Calculated properties

monoclinic Ba2Ca3Sb4 (P21/c); r2SCAN+rVV10; a-axis electron effective mass 1.5 m_e; conduction-band effective mass normal to the (001) plane 5.0 m_e; b-axis electron effective mass 6.6 m_e
tetragonal BaMnZnP (P4/nmm); r2SCAN+SOC; anisotropy constant K 0.22 MJ/m³; magnetocrystalline energy 0.13 meV per magnetic atom